{"compound": "Pd₂Bi", "space_group": "I4/mmm", "method": "r2SCAN, with independent particles", "imaginary refractive index k of the film at 365 nm": 2.81, "n_film(365 nm)": 1.88}
{"compound": "Hg₄TeS₃", "space_group": "R3m", "method": "r2SCAN+rVV10", "net spin moment [μB per atom]": 0.0}
{"compound": "Sc3TaRu4", "space_group": "I4/mmm", "system": "(102) surface", "method": "r2SCAN", "E_surf [J/m2]": 2.5}
{"compound": "calcium ferrite-type CaAl2O4", "space_group": "Pnma", "measured": "CaAl2O4 (orthorhombic): formation enthalpy -2326 kJ/mol", "method": "r2SCAN", "ΔE_f [eV per atom]": -3.3}